DFT results

crystal & symmetry & case & functional & remark & result \\
\hline
monoclinic Al2BGa3N6 & Cm, no. 8 & - & PBEsol & - & hole effective mass (harmonic mean over directions) 0.776 m_e \\
monoclinic BaCl2F2Mg & Cm, no. 8 & - & RPBE & doubtful & hole effective mass (harmonic mean over directions) 1.764 m_e \\
Ga4Se3Te3 & - & sheet & revTPSS & - & hole effective mass (harmonic mean over directions) 0.193 m_e \\
cubic MoO6W & Fm-3m, no. 225 & -1.2% biaxial strain in the (001) plane & PBEsol & doubtful: the gap is so narrow that the bands may be inverted & hole effective mass (harmonic mean over directions) 1.665 m_e \\
tetragonal HfO6Pb2Sn & P4/mmm, no. 123 & - & PBE & - & hole effective mass (harmonic mean over directions) 1.721 m_e \\
monoclinic NbO5V & Cm, no. 8 & - & PBEsol & - & hole effective mass (harmonic mean over directions) 2.059 m_e \\
trigonal Al3AsP2 & P3m1, no. 156 & - & PBE & - & hole effective mass (harmonic mean over directions) 0.309 m_e; G_VRH 45.64 GPa; Hill Young's modulus EH 114.2 GPa; elastic modulus C11 145.8 GPa; elastic modulus C12 46.54 GPa \\
wurtzite magnesium telluride & - & +2% uniaxial strain along [1-100] & PBEsol & - & hole effective mass (harmonic mean over directions) 0.442 m_e; strain energy Es 1.319 meV per atom; axial stress under uniaxial loading (tensile positive) 0.650 GPa \\
BiSbTe3 & - & sheet & PBE+D3(BJ) & - & hole effective mass (harmonic mean over directions) 0.546 m_e \\
LaLuAl2O6 & R3 & - & LAK & doubtful & hole effective mass (harmonic mean over directions) 1.671 m_e \\
T2-Al2C2Mg & - & +2.4% biaxial strain in the (0001) plane, other dimensions held & PBE & - & hole effective mass (harmonic mean over directions) 0.625 m_e; strain energy Es 16.40 meV per atom; mean in-plane stress σ∥ (positive = tensile) 8.719 GPa \\
orthorhombic MgTe3Zn2 & Imm2, no. 44 & - & LDA & - & hole effective mass (harmonic mean over directions) 0.243 m_e \\